Calculated properties

HSE06 + SOC gives holes in Ag3InGa2Se6 (space group I-4) a (PF/τ)_max (300 K) of 4.8 ×10¹⁰ W/(m K² s), a (PF/τ)_max (600 K) of 14 ×10¹⁰ W/(m K² s) and a (PF/τ)_max (900 K) of 21 ×10¹⁰ W/(m K² s). r2SCAN+rVV10 gives monoclinic Cu2HgSnTe3S (space group Cm) a phonon band centre of 127 cm^-1, a Debye temperature from the mean phonon frequency of 243 K, a largest phonon band gap of 52 cm^-1, a ZPE of 23.6 meV/atom and a constant-volume specific heat (Cv, 298 K) of 0.222 J/g·K.